DFT results

Formula, Theory, Remark, Electron barrier [eV], Hole barrier [eV]
tetragonal WB(001)/cubic SiC2N4(100) Schottky contact, r2SCAN+rVV10 with HSE06 band edges, this method failed a lab check: a barrier's change between two metals on one substrate, 3.72, 1.84
Pm-3m TbMg(110) on P63/mmc LiO(11-20), r2SCAN+rVV10 with HSE06 band edges, this method failed a lab check: a barrier's change between two metals on one substrate; 4f levels left out, 0.621, 3.74